Calculated properties

| formula | symmetry | case | method | result |
|---|---|---|---|---|
| beta-Sn | - | applied [110]–[001] shear of +6.75% | mTASK | D(E) averaged from about 0.2 eV below to about 0.2 eV above EF 0.409 states/eV per atom; ⟨vF⟩ 14.29 10⁵ m/s |
| Fe1 Mg2 Pt3 | No. 123 | - | PBEsol | D(E) averaged from about 0.2 eV below to about 0.2 eV above EF 0.741 states/eV per atom; spin polarization P close to the Fermi level -57.85 %; maximum spin magnetic moment on a single atom 3.178 μ_B |